We ran r²SCAN+rVV10 on Tl2CuVSe4 (space group C2) and found that its calculated electronic band gap is 0.89 eV. We ran HSE06 on RbAuTiO3 (space group Imma) and found that its calculated electronic band gap is 4.02 eV.